Calculated properties

| Compound | Space group | Case | Theory | Remark | Result |
|---|---|---|---|---|---|
| orthorhombic Ni₄Pd₂InSn | Amm2 | - | DFT-PBEsol | - | volume 14 Å³ per atom |
| (112̄0) trigonal RhCo₃Ni₂ surface | P3m1 | 5.1 Å film | DFT (r2SCAN) | - | density of states within about 0.2 eV of the Fermi level 0.966 states/eV per atom; spin polarisation near the Fermi level -63.72 %; largest spin moment on one atom 2.165 μB |
| monoclinic Zr₇C₃N₄ | C2/m | neutral point defect Nᵢ, 42-atom cell | DFT (r2SCAN) | - | largest shift of a host atom 0.169 Å |
| MgMoN2 | P63/mmc | Sc substituting for Mg, 12.5% Sc | optPBE-vdW | doubtful: the moment doesn't fit the electron count, so bands are partly filled on this k-mesh | net spin moment of the cell 0.871 μB; largest spin moment on one atom 0.107 μB |
| PtPdNi2 | R-3m | (11-20) surface, 8.0 Å film | hybrid DFT (HSE06) | - | net magnetic moment 0.7 μB per atom |
| Ti4NbN4 | I4/m | (100) surface, 13.3 Å film | HSE03 | - | density of states within about 0.2 eV of the Fermi level 0.368 states/eV per atom |
| RhCoPt2 | R-3m | (11-20) surface, 8.1 Å film | DFT (LDA) | - | density of states within about 0.2 eV of the Fermi level 1.612 states/eV per atom; spin polarisation near the Fermi level -14.27 %; largest spin moment on one atom 1.991 μB |
| (100) tetragonal LaRhPdP₂ surface | P4/nmm | 4.2 Å film | rVV10 | doubtful: it includes the strain energy of another functional's geometry | surface energy 1.3 J/m² |
| Ag2AlTe3 | Cc | Cl substituting for Te (site 3 of 3), 1 in 18 | DFT (r2SCAN) | - | substitution energy -1.5 eV |
| PtAu5Sn6Sb6 | R3 | close pair | DFT-PBEsol | doubtful: the reference from which the result counts may be unsound | interaction energy of the pair (negative for attraction) 0.056 eV |
| WCo2Pt | I-4m2 | - | SevenNet-l3i5 (machine-learned potential) | without LO-TO splitting | highest zone-center phonon frequency 232 cm⁻¹ |
| orthorhombic Ca₂Pt₄AuSn₃ | C222 | point defect Zn_Sn (5-fold site), 1 in 9 | DFT (r2SCAN) | - | density of states within about 0.4 eV of the Fermi level 0.407 states/eV per atom |
| (100) monoclinic ScHf₂Zn₉ surface | C2/m | 12.5 Å film | DFT-PBEsol | - | density of states within about 0.2 eV of the Fermi level 0.654 states/eV per atom |
| tetragonal Ti₁₂PtIn₃ | P4/mmm | - | DFT-PBEsol | - | density of states within about 0.4 eV of the Fermi level 1.360 states/eV per atom |
| monoclinic NaBiHf₂O₆ | C2/m | - | DFT (r2SCAN) | - | computed widest gap near the Fermi level 3.610 eV; computed gap between filled and empty levels 3.610 eV |
| orthorhombic CoAsO₄ | Pnc2 | point defect Ir_Co, 1 in 4 | hybrid DFT (HSE06) | - | computed widest gap near the Fermi level 1.708 eV; computed gap between filled and empty levels 1.708 eV |